DFT results

one-shot HSE06 on r²SCAN+rVV10 orbitals and geometries run on M-phase (P21/c) HfO2 (-111) film with 6 layers of metal ions and vacuum on both sides, bare, doped with 1 Ta for Hf and 1 N for O per 44 Å² cell, dopants in the second cation layer (remark: the same calculation in r2SCAN+rVV10 missed its lab check) finished: segregation energy from the film's middle (negative if favorable) = -0.238 eV per Ta